With LAK on r²SCAN geometries, we obtain for an O atom (bonded to 2 In and 2 Ga; 3.72 Å from the defect) at an O vacancy holding one H (charge +1; as H on metal; the missing O was bonded to 1 In, 1 Ga and 1 Zn; nearest metals Zn at 1.7 Å, Ga at 2.0 Å, In at 2.6 Å, Ga at 3.1 Å and Ga at 3.2 Å) in In-Ga-Zn oxide (amorphous, 1:3:2 metal atomic ratio) (remark: such values missed their lab check; a learned potential made the glass) a C_Q(¹⁷O) of 3.63 MHz.
With r2SCAN meta-GGA, we obtain for an O atom (bonded to 2 Ga and 2 Zn; 2.82 Å from the defect) at an O vacancy (charge +2; the missing O was bonded to 1 Ga and 2 Zn; nearest metals Ga at 2.0 Å, Zn at 2.1 Å, Zn at 2.7 Å, Ga at 3.1 Å and Ga at 3.1 Å) in amorphous InGaZnO4 (cooled at 3 K/ps) (remark: such values missed their lab check; a learned potential made the glass; the structure isn't a minimum in HSE06; includes a lasting rearrangement of the glass) a C_Q(¹⁷O) of -2.71 MHz and an electric field gradient asymmetry parameter of 0.47.
With HSE06 on r²SCAN geometries, we obtain for an O atom (of a hydroxyl; neighbours Zn at 1.99 Å (which has 4 O), In at 2.20 Å (6 O), In at 2.27 Å (6 O); H at 1.023 Å; 1.02 Å from the defect) at interstitial H (charge -1; as a hydroxyl; nearest metals Zn at 2.0 Å, In at 2.4 Å, In at 2.7 Å, In at 2.7 Å and In at 3.0 Å) in indium zinc oxide (amorphous, 1 In per 1 Zn) (remark: such values missed their lab check; a learned potential made the glass; metals trap two of the electrons, and in HSE06 such forms are almost never as stable as charge +1; the sign means little, as η is near 1) a C_Q(¹⁷O) of 3.36 MHz and an electric field gradient asymmetry parameter of 0.86.
With HSE06 on r²SCAN geometries, we obtain for an O atom (bonded to 4 In; 3.23 Å from the defect) at an O vacancy (charge +2; the missing O was bonded to 4 In; nearest metals In at 2.3 Å, In at 2.5 Å, In at 2.5 Å, In at 2.6 Å and In at 3.1 Å) in glassy In2O3 (remark: such values missed their lab check; a learned potential made the glass) a C_Q(¹⁷O) of 2.37 MHz.
Calculations on an O atom (bonded to 2 In and 2 Zn; to 3 In and 1 Zn without the defect; 2.13 Å from the defect) at an O vacancy holding one H (charge +1; as H on metal; the missing O was bonded to 2 In and 2 Zn; nearest metals Zn at 1.8 Å, In at 2.1 Å, In at 2.5 Å, Zn at 2.6 Å and In at 3.1 Å) in In-Ga-Zn oxide (amorphous, 3:1:2 metal atomic ratio) with LAK on r²SCAN geometries (remark: such values missed their lab check; a learned potential made the glass; the sign means little, as η is near 1) yield a C_Q(¹⁷O) of -2.33 MHz.
Calculations on an O atom (bonded to 4 In; 3.37 Å from the defect) at an O vacancy holding one H (charge -1; as H on metal; the missing O was bonded to 1 In, 1 Ga and 1 Zn; nearest metals In at 1.7 Å, In at 2.0 Å, In at 2.3 Å, Zn at 2.3 Å and Zn at 3.7 Å) in In-Ga-Zn oxide (amorphous, 5:1:6 metal atomic ratio) with r2SCAN meta-GGA (remark: such values missed their lab check; a learned potential made the glass; the structure isn't a minimum in HSE06; metals trap two of the electrons, and in HSE06 such forms are almost never as stable as charge +1) yield a C_Q(¹⁷O) of 2.09 MHz and an electric field gradient asymmetry parameter of 0.81.
With LAK on r²SCAN geometries, we obtain for an O atom (bonded to 3 In and 1 Zn; 2.88 Å from the defect) at interstitial H (charge +1; as a hydroxyl; nearest metals Zn at 2.2 Å, Zn at 2.3 Å, In at 2.7 Å, In at 2.7 Å and In at 2.8 Å) in In-Ga-Zn oxide (amorphous, 4:1:1 metal atomic ratio) (remark: such values missed their lab check; a learned potential made the glass; includes a lasting rearrangement of the glass; the sign means little, as η is near 1) a C_Q(¹⁷O) of -2.00 MHz.
With LAK on r²SCAN geometries, we obtain for an O atom (bonded to 1 In and 2 Ga; 2.53 Å from the defect) at interstitial H (charge -1; as a hydroxyl; nearest metals Ga at 2.5 Å, Ga at 2.6 Å, Ga at 2.6 Å, In at 2.9 Å and In at 2.9 Å) in In-Ga-Zn oxide (amorphous, 2:3:1 metal atomic ratio) (remark: such values missed their lab check; a learned potential made the glass; it may ionize in a larger cell; metals trap two of the electrons, and in HSE06 such forms are almost never as stable as charge +1) a C_Q(¹⁷O) of 4.50 MHz.
Calculations on an O atom (bonded to 1 Ga and 2 Zn; 3.41 Å from the defect) at interstitial H (charge -1; as H on metal; nearest metals Zn at 1.7 Å, Ga at 1.7 Å, Zn at 3.1 Å, Ga at 3.2 Å and Zn at 3.2 Å) in gallium zinc oxide (amorphous, 5 Ga per 1 Zn) with LAK on r²SCAN geometries (remark: such values missed their lab check; a learned potential made the glass; usually not the lowest form at this charge; includes a lasting rearrangement of the glass) yield a C_Q(¹⁷O) of 4.55 MHz.
With HSE06 on r²SCAN geometries, we obtain for an O atom (bonded to 1 In and 3 Zn; 3.98 Å from the defect) at interstitial H (charge -1; as a hydroxyl; nearest metals Zn at 2.4 Å, Zn at 2.4 Å, Zn at 2.6 Å, Zn at 2.8 Å and Zn at 2.9 Å) in indium zinc oxide (amorphous, 1 In per 5 Zn) (remark: such values missed their lab check; a learned potential made the glass; it may ionize in a larger cell; metals trap two of the electrons, and in HSE06 such forms are almost never as stable as charge +1; includes a lasting rearrangement of the glass) a C_Q(¹⁷O) of -1.66 MHz.
Calculations on an O atom (bonded to 1 In, 1 Ga and 1 Zn; to 2 In, 1 Ga and 1 Zn without the defect; 2.92 Å from the defect) at interstitial H (charge -1; as a hydroxyl; nearest metals Zn at 2.3 Å, Ga at 2.4 Å, Ga at 2.4 Å, In at 2.8 Å and In at 2.9 Å) in In-Ga-Zn oxide (amorphous, 2:2:1 metal atomic ratio) with HSE06 on r²SCAN geometries (remark: such values missed their lab check; a learned potential made the glass; it may ionize in a larger cell; metals trap two of the electrons, and in HSE06 such forms are almost never as stable as charge +1) yield a C_Q(¹⁷O) of 5.23 MHz.
Calculations on an O atom (bonded to 3 Ga; 1.79 Å from the defect) at an O vacancy holding two H (charge +2; as one H on metal and a hydroxyl; the missing O was bonded to 1 In and 2 Ga; nearest metals Ga at 1.8 Å, In at 2.1 Å, Ga at 2.2 Å, In at 3.3 Å and Ga at 3.6 Å) in indium gallium oxide (amorphous, 1 In per 2 Ga) with r2SCAN meta-GGA (remark: such values missed their lab check; a learned potential made the glass; the structure isn't a minimum in HSE06) yield a C_Q(¹⁷O) of -4.29 MHz and an electric field gradient asymmetry parameter of 0.73.
Calculations on an O atom (bonded to 2 Ga and 2 Zn; 3.05 Å from the defect) at interstitial H (charge -1; as a hydroxyl; nearest metals Ga at 2.2 Å, Ga at 2.4 Å, Zn at 2.4 Å, Zn at 2.6 Å and Zn at 2.7 Å) in gallium zinc oxide (amorphous, 1 Ga per 1 Zn) with r2SCAN meta-GGA (remark: such values missed their lab check; a learned potential made the glass; metals trap two of the electrons, and in HSE06 such forms are almost never as stable as charge +1; includes a lasting rearrangement of the glass) yield a C_Q(¹⁷O) of -3.44 MHz and an electric field gradient asymmetry parameter of 0.36.
Calculations on an O atom (bonded to 1 In and 3 Zn at 1.94 to 2.12 Å) (the highest in coupling of 3 such) in indium zinc oxide (amorphous, 1 In per 2 Zn) (quenched structure 1, no defects) with HSE06 on r²SCAN geometries (remark: such values missed their lab check; a learned potential made the glass) yield a C_Q(¹⁷O) of 1.79 MHz.
Calculations on an O atom (bonded to 2 In, 1 Ga and 1 Zn; 2.83 Å from the defect) at an O vacancy holding one H (charge +1; as H on metal; the missing O was bonded to 3 In; nearest metals In at 2.1 Å, In at 2.1 Å, In at 2.1 Å, Ga at 3.5 Å and In at 3.8 Å) in amorphous In-Ga-Zn oxide (In:Ga:Zn = 3:1:1) with LAK on r²SCAN geometries (remark: such values missed their lab check; a learned potential made the glass) yield a C_Q(¹⁷O) of 2.35 MHz.
With r2SCAN meta-GGA, we obtain for an O atom (bonded to 3 In; 3.36 Å from the defect) at an O vacancy holding one H (charge -1; as H on metal; the missing O was bonded to 4 In; nearest metals Ga at 1.6 Å, In at 2.2 Å, In at 2.3 Å, In at 2.6 Å and In at 3.7 Å) in indium gallium oxide (amorphous, 3 In per 1 Ga) (remark: such values missed their lab check; a learned potential made the glass; it may ionize in a larger cell; metals trap two of the electrons, and in HSE06 such forms are almost never as stable as charge +1) a C_Q(¹⁷O) of 3.91 MHz and an electric field gradient asymmetry parameter of 0.57.
With HSE06 on r²SCAN geometries, we obtain for an O atom (bonded to 1 In and 4 Zn at 2.00 to 2.35 Å) in indium zinc oxide (amorphous, 1 In per 3 Zn) (quenched structure 4, no defects) (remark: such values missed their lab check; a learned potential made the glass) a C_Q(¹⁷O) of 2.82 MHz.
With LAK on r²SCAN geometries, we obtain for an O atom (bonded to 3 In and 1 Zn; 2.78 Å from the defect) at an O vacancy (charge 0; the missing O was bonded to 3 In and 1 Zn; nearest metals In at 1.8 Å, Zn at 2.4 Å, In at 2.6 Å, In at 2.7 Å and In at 3.0 Å) in indium zinc oxide (amorphous, 5 In per 1 Zn) (remark: such values missed their lab check; a learned potential made the glass; it may ionize in a larger cell) a C_Q(¹⁷O) of 3.77 MHz.
Calculations on an O atom (bonded to 2 In and 1 Ga; 3.77 Å from the defect) at an O vacancy (charge +2; the missing O was bonded to 2 In and 1 Ga; nearest metals In at 2.1 Å, In at 2.4 Å, Ga at 2.6 Å, Ga at 3.6 Å and In at 3.7 Å) in indium gallium oxide (amorphous, 1 In per 1 Ga) with r2SCAN meta-GGA (remark: such values missed their lab check; a learned potential made the glass; includes a lasting rearrangement of the glass) yield a C_Q(¹⁷O) of 5.65 MHz and an electric field gradient asymmetry parameter of 0.55.
With HSE06 on r²SCAN geometries, we obtain for an O atom (bonded to 1 In, 1 Ga and 2 Zn; 2.82 Å from the defect) at an O vacancy (charge +2; the missing O was bonded to 2 In and 1 Zn; nearest metals In at 2.3 Å, In at 2.4 Å, Zn at 2.8 Å, In at 2.8 Å and In at 3.1 Å) in amorphous In-Ga-Zn oxide (In:Ga:Zn = 2:1:2) (remark: such values missed their lab check; a learned potential made the glass) a C_Q(¹⁷O) of 2.51 MHz.
Calculations on an O atom (bonded to 3 Ga; 3.86 Å from the defect) at an O vacancy (charge 0; the missing O was bonded to 4 Ga; nearest metals Ga at 1.4 Å, Ga at 2.0 Å, Ga at 2.1 Å, Ga at 2.2 Å and Ga at 3.4 Å) in glassy Ga2O3 with r2SCAN meta-GGA (remark: such values missed their lab check; a learned potential made the glass) yield a C_Q(¹⁷O) of 5.36 MHz and an electric field gradient asymmetry parameter of 0.38.
With LAK on r²SCAN geometries, we obtain for an O atom (bonded to 3 In and 1 Zn at 2.01 to 2.33 Å) in amorphous In-Ga-Zn oxide (In:Ga:Zn = 4:2:3) (defect-free, quenched sample 1) (remark: such values missed their lab check; a learned potential made the glass) a C_Q(¹⁷O) of 2.38 MHz.
Calculations on an O atom (neighbours Ga at 1.82 Å (which has 4 O), In at 2.09 Å (6 O), In at 2.18 Å (5 O); 2.33 Å from the defect) at interstitial H (charge -1; as H on metal; nearest metals Zn at 1.6 Å, In at 1.9 Å, Ga at 2.8 Å, In at 2.9 Å and In at 2.9 Å) in amorphous In-Ga-Zn oxide (In:Ga:Zn = 1:2:1) with LAK on r²SCAN geometries (remark: such values missed their lab check; a learned potential made the glass; usually not the lowest form at this charge) yield a C_Q(¹⁷O) of 5.13 MHz and an electric field gradient asymmetry parameter of 0.88.
Calculations on an O atom (bonded to 3 In and 1 Zn; 2.99 Å from the defect) at an O vacancy holding one H (charge -1; as H on metal; the missing O was bonded to 3 In; nearest metals Ga at 1.6 Å, In at 2.1 Å, In at 2.1 Å, In at 2.2 Å and In at 3.9 Å) in In-Ga-Zn oxide (amorphous, 10:1:1 metal atomic ratio) with HSE06 on r²SCAN geometries (remark: such values missed their lab check; a learned potential made the glass; it may ionize in a larger cell; metals trap two of the electrons, and in HSE06 such forms are almost never as stable as charge +1) yield a C_Q(¹⁷O) of -1.93 MHz.